| Compound | Space group | System | Theory | Result |
|---|---|---|---|---|
| Ti3GaN2 | #194 | - | LDA | density of states within about 0.4 eV of the Fermi level 0.490 states/eV per atom |
| AuCuZn2 | #59 | - | vdW-DF-C09 | density of states within about 0.4 eV of the Fermi level 0.259 states/eV per atom |
| BeZnTe2 | #122 | - | r2SCAN+SOC | formation energy -0.50 eV/atom |
| RuCu3Al6 | #156 | In_Al (site 1 of 6), 1 in every 18 substituted | PBEsol | substitution energy 0.63 eV |